First-principles data

GGA-PBEsol gives PuPt2Si2 in Cmme (remark: not the ground state) a mean density of states in a window of roughly ±0.4 eV centred on EF of 1.759 states/eV per atom, a DOS spin polarization near EF of 71.01 % and a highest spin magnetic moment among all atomic sites of 4.932 μB.
MVS gives SrGaP2O8 in C2/m a mean density of states in a window of roughly ±0.4 eV centred on EF of 0.636 states/eV per atom.
r2SCAN meta-GGA predicts that Cu5Zn4In in P4/mmm has a mean density of states in a window of roughly ±0.4 eV centred on EF of 0.211 states/eV per atom.
MN15-L gives In on the Mo site in MoP2 in Cmc2_1 (with 25% indium) a mean density of states in a window of roughly ±0.4 eV centred on EF of 0.278 states/eV per atom.